According to hybrid DFT (HSE06), a neutral S vacancy (next to 2 Sb and 1 Y) in K2YSbS4 (space group P2/m) (32-atom cell, from the pure elements) (remark: doubtful: it includes the strain energy of another functional's geometry) has an E_f of 2.7 eV.

According to hybrid DFT (HSE06), a neutral Ba vacancy defect (VBa) in BaCaSn2Zn2 (space group P-3m1, #164) (24-atom supercell, referenced to the pure elements) (remark: doubtful: it includes the strain energy of another functional's geometry) has an E_f of 3.5 eV.